First-principles data

HSE06 gives tetragonal Al4NP2Sb (space group P-4m2) ((110) plane strained biaxially by +1.6%) a strain perpendicular to the (110) plane of -1.300 %.

r2SCAN predicts that tetragonal CdMg4S4Se (space group I-4m2) ((110) plane strained biaxially by -4.5%) has a strain perpendicular to the (110) plane of 5.760 %.

HSE06 gives chalcopyrite AgGaS2 (space group I-42d) (+1.5% biaxial strain in the (110) plane) a strain perpendicular to the (110) plane of -1.268 %.

r2SCAN gives tetragonal Pb2CdSnTe4 (space group P4mm) ((110) plane strained biaxially by -2.4%) a strain perpendicular to the (110) plane of 0.515 %.

r2SCAN gives tetragonal YAg2Zn2 (space group I4/mmm) ((110) plane strained biaxially by +1.2%) a strain perpendicular to the (110) plane of -0.920 %.

r2SCAN gives tetragonal AlN (aluminium nitride) (space group P42/mnm) ((110) plane strained biaxially by +1%) a strain perpendicular to the (110) plane of -0.567 %.

HSE06 gives tetragonal MnZn3Te4 (space group P-42m) ((110) plane strained biaxially by +1.6%) a strain perpendicular to the (110) plane of -1.169 %.

r2SCAN predicts that tetragonal Rb2SeBr4 (space group I4/mmm) ((110) plane strained biaxially by -1%) has a strain perpendicular to the (110) plane of 0.759 %.

r2SCAN predicts that tetragonal BaAu2GaGe (space group I-4m2) ((110) plane strained biaxially by -0.75%) has a strain perpendicular to the (110) plane of 1.055 %.

r2SCAN gives chalcopyrite CuInSe2 (space group I-42d) (+1.6% biaxial strain in the (110) plane) a strain perpendicular to the (110) plane of -1.321 %.

r2SCAN gives stannite-type Cu2HgGeS4 ((110) plane strained biaxially by +1%) a strain perpendicular to the (110) plane of -0.788 %.

r2SCAN gives tetragonal HfZrIn (space group P4/nmm) ((110) plane strained biaxially by -2.4%) a strain perpendicular to the (110) plane of 1.536 %.

r2SCAN predicts that tetragonal LaCu2Zn2 (space group I4/mmm) ((110) plane strained biaxially by +1%) has a strain perpendicular to the (110) plane of -1.694 %.

r2SCAN gives Y2PdAg (space group P4/mmm) (+1% biaxial strain in the (110) plane) a strain perpendicular to the (110) plane of -0.985 %.

r2SCAN predicts that tetragonal Rb2AsOF5 (space group I4mm) ((110) plane strained biaxially by -1%) has a strain perpendicular to the (110) plane of 1.009 %.

PBEsol predicts that Bi2O2Se (space group I4/mmm) (-1.5% biaxial strain in the (110) plane) has a strain perpendicular to the (110) plane of 0.886 %.